With DFT-r2SCAN, we obtain for Ag3 F11 Mg2 Pb2 in P-1 a density of 6.84 g/cm³ and a cohesive energy of 4.03 eV/atom.
With DFT-r2SCAN, we obtain for Ca7 Mg1 O24 Ti8 in R3 a density of 3.96 g/cm³, an energy above competing phases of 26 meV/atom and a cohesive energy of 6.44 eV/atom.
With r2SCAN+rVV10, we obtain for Al1 Cl2 N3 in C2/m a density of 2.22 g/cm³, an energy above competing phases of 306 meV/atom and a cohesive energy of 4.18 eV/atom.
With DFT-r2SCAN, we obtain for H3 Li1 O5 Se1 in P1 a density of 2.50 g/cm³, an energy above competing phases of 17 meV/atom and a cohesive energy of 3.65 eV/atom.
With r2SCAN+D4, we obtain for Br1 Po1 Sc1 in Pmmn a density of 5.76 g/cm³.
Calculations on Nb5VTe4 in P4/mmm with r2SCAN+rVV10 yield a density of 7.71 g/cm³, a cohesive energy of 5.26 eV/atom and a states at Fermi level of 0.549 per eV per atom.
Calculations on AlO(NO3) in P21/m with r2SCAN+rVV10 yield a density of 2.52 g/cm³, an energy above competing phases of 53 meV/atom and a cohesive energy of 4.80 eV/atom.
With DFT-PBEsol, we obtain for Na1 O4 P1 Zn1 in I-4 a density of 3.26 g/cm³.
With r2SCAN+rVV10, we obtain for YP12I3 in P-1 a density of 3.44 g/cm³ and a cohesive energy of 3.58 eV/atom.
With DFT-r2SCAN, we obtain for Ac3 Hf2 N6 in I4/mmm a density of 9.91 g/cm³, a cohesive energy of 6.29 eV/atom and a states at Fermi level of 0.265 per eV per atom.
With DFT-r2SCAN, we obtain for Li3 Pt2 Sb2 in R-3m (no spin) a density of 8.86 g/cm³, a cohesive energy of 3.74 eV/atom and a states at Fermi level of 0.158 per eV per atom.
As measured, Cl5 Nb1 (monoclinic, C2/m) has a density of 2.75 g/cm³. Calculations on Cl5 Nb1 in C2/m with r2SCAN+rVV10 yield a density of 2.85 g/cm³, an energy above competing phases of -192 meV/atom and a cohesive energy of 3.80 eV/atom.
With r2SCAN+D4, we obtain for LuHS in P-6m2 a density of 8.32 g/cm³ and an energy above competing phases of -113 meV/atom.
Calculations on B4N3F3 in P-62m with r2SCAN+rVV10 yield a density of 2.46 g/cm³, an energy above competing phases of 22 meV/atom and a cohesive energy of 6.25 eV/atom.
With r2SCAN+rVV10, we obtain for Si2PF11 in P3m1 a density of 2.29 g/cm³, an energy above competing phases of 14 meV/atom and a cohesive energy of 4.78 eV/atom.
Calculations on Cl4 Nb1 O2 Ta1 in Cm with r2SCAN+rVV10 yield a density of 4.66 g/cm³, an energy above competing phases of 24 meV/atom and a cohesive energy of 5.40 eV/atom.